Computed values

- amorphous C52H14Si34 (2.204 g/cc): r2SCAN+rVV10 (remark: a learned potential made the glass; this method failed its lab check; its conductivities tend to be low) Allen-Feldman thermal conductivity at 300 K 0.905 W m⁻¹ K⁻¹, D_th at 300 K 0.510 mm²/s
- amorphous Ge10Si5S85 (at.%): r2SCAN+rVV10 (remark: a learned potential made the glass; this method failed its lab check; its conductivities tend to be low) Allen-Feldman thermal conductivity at 300 K 0.163 W m⁻¹ K⁻¹, D_th at 300 K 0.125 mm²/s
- amorphous Ta40Zr40Ge20 oxide: r2SCAN+rVV10 (remark: a learned potential made the glass; this method failed its lab check; its conductivities tend to be low) Allen-Feldman thermal conductivity at 300 K 0.786 W m⁻¹ K⁻¹, D_th at 300 K 0.338 mm²/s
- amorphous As40Ge30Se30: r2SCAN+rVV10 (remark: a learned potential made the glass; this method failed its lab check; its conductivities tend to be low) Allen-Feldman thermal conductivity at 300 K 0.185 W m⁻¹ K⁻¹, D_th at 300 K 0.126 mm²/s
- amorphous HfO2–SiO2–ZrO2 (81 mol% HfO2, 10 mol% SiO2, 9 mol% ZrO2): r2SCAN+rVV10 (remark: a learned potential made the glass; this method failed its lab check; its conductivities tend to be low) Allen-Feldman thermal conductivity at 300 K 0.824 W m⁻¹ K⁻¹, D_th at 300 K 0.328 mm²/s
- amorphous In2O3–Al2O3 (67 mol% In2O3, 33 mol% Al2O3): r2SCAN+rVV10 (remark: a learned potential made the glass; this method failed its lab check; its conductivities tend to be low) Allen-Feldman thermal conductivity at 300 K 0.777 W m⁻¹ K⁻¹, D_th at 300 K 0.317 mm²/s
- amorphous Al0.52Hf0.38Si0.1O0.7N0.7: r2SCAN+rVV10 (remark: a learned potential made the glass; this method failed its lab check; its conductivities tend to be low) Allen-Feldman thermal conductivity at 300 K 0.838 W m⁻¹ K⁻¹, D_th at 300 K 0.354 mm²/s
- amorphous B45H16Si39 (1.946 g/cc): r2SCAN+rVV10 (remark: a learned potential made the glass; this method failed its lab check; its conductivities tend to be low) Allen-Feldman thermal conductivity at 300 K 0.530 W m⁻¹ K⁻¹, D_th at 300 K 0.299 mm²/s